{"formula": "w-AlN", "case": "Mo_Al center, charge -1, spin 2, about C1 symmetry, nucleus: Al with 4 N at 1.82 to 1.91 Å, 3.21 Å from the atom with the most spin", "xc": "r2SCAN on HSE06 geometries", "remark": "the isotropic part lacks core polarization", "isotropic ²⁷Al hyperfine coupling a [MHz]": 7.09, "axial ²⁷Al hyperfine coupling b (A∥ = a + 2b) [MHz]": -0.46}
{"formula": "α-Al2O3", "case": "Cr_Al center, charge -1, spin 2, about C1 symmetry, nucleus: Al with 6 O at 1.86 to 1.99 Å, 3.46 Å from the atom with the most spin", "xc": "PBEsol on HSE06 geometries", "remark": "the isotropic part lacks core polarization", "isotropic ²⁷Al hyperfine coupling a [MHz]": 3.94, "axial ²⁷Al hyperfine coupling b (A∥ = a + 2b) [MHz]": 0.61}